First-principles data

r2SCAN predicts that La2In3Al in Fmmm has a color coordinate L* of 79, an a* value of 3, a CIELAB b* (+ yellow, − blue) of 7 and a chroma in the CIE L*a*b* colour space of 7.
r2SCAN gives hexagonal EuNi5 in P6/mmm a color coordinate L* of 83, an a* value of 0.00, a CIELAB b* (+ yellow, − blue) of 3 and a chroma in the CIE L*a*b* colour space of 3.
r2SCAN predicts that tetragonal Ir2Sc3Zn in P4/mmm has a color coordinate L* of 76, an a* value of 4, a CIELAB b* (+ yellow, − blue) of 12 and a chroma in the CIE L*a*b* colour space of 12.
r2SCAN predicts that rhombohedral P2ScTa in R3m has a color coordinate L* of 74, an a* value of 1, a CIELAB b* (+ yellow, − blue) of 6 and a chroma in the CIE L*a*b* colour space of 6.